r2SCAN meta-GGA gives a neutral oxygen-site vacancy in Nb8Al7MgSr15KO48 (space group R3m, #160) a vacancy-induced change in total magnetic moment of 0.00 μ_B. r2SCAN meta-GGA gives a neutral zinc-site vacancy in Zn2Ag2Sc3 (space group I4/mmm, #139) a vacancy-induced change in total magnetic moment of 0.00 μ_B. r2SCAN meta-GGA predicts that a neutral oxygen-site vacancy in Ru2BiO6 (space group P-31m, #162) has a vacancy-induced change in total magnetic moment of 0.00 μ_B. r2SCAN+rVV10 gives a neutral antimony-site vacancy in Pt3OsSb3As3Te2 (space group P2_1, #4) a vacancy-induced change in total magnetic moment of 0.93 μ_B. r2SCAN+rVV10 predicts that a neutral tin-site vacancy in SnMg4As4 (space group Pnma, #62) has a vacancy-induced change in total magnetic moment of 0.00 μ_B. r2SCAN meta-GGA gives a neutral germanium-site vacancy in GeTa2O6 (space group Cc, #9) a vacancy-induced change in total magnetic moment of 0.00 μ_B. r2SCAN meta-GGA predicts that a neutral lutetium-site vacancy in TiLuO3 perovskite has a vacancy-induced change in total magnetic moment of -3 μ_B. r2SCAN meta-GGA predicts that a neutral zinc-site vacancy in BeZnS2 (space group Pmc2_1, #26) has a vacancy-induced change in total magnetic moment of 1.75 μ_B. r2SCAN meta-GGA gives a neutral platinum-site vacancy in Pt5HfSi (space group P4/mmm, #123) a vacancy-induced change in total magnetic moment of 0.00 μ_B. r2SCAN meta-GGA predicts that a neutral N vacancy in CaBe5N4 (space group I-4) has a vacancy-induced change in total magnetic moment of 0.00 μ_B. r2SCAN+rVV10 gives a neutral zinc-site vacancy in ZnPdTi6 (space group Pm-3, #200) a vacancy-induced change in total magnetic moment of 0.00 μ_B. r2SCAN meta-GGA gives a neutral aluminum-site vacancy in AlHf3C2 MAX phase (space group P6_3/mmc, #194) a vacancy-induced change in total magnetic moment of 0.00 μ_B. r2SCAN+rVV10 gives a neutral Se vacancy in Cu2ZnSnTe3Se (space group Cm) a vacancy-induced change in total magnetic moment of 0.00 μ_B. r2SCAN meta-GGA predicts that a neutral zinc-site vacancy in Zn2PtNb4 (space group Cmmm, #65) has a vacancy-induced change in total magnetic moment of 0.00 μ_B. r2SCAN meta-GGA predicts that a neutral zinc-site vacancy in SnAl3ZnAs5 (space group C222, #21) has a vacancy-induced change in total magnetic moment of 0.00 μ_B. r2SCAN+rVV10 gives a neutral nitrogen-site vacancy in Cr2AlN3 (space group P-3m1, #164) a vacancy-induced change in total magnetic moment of 1 μ_B.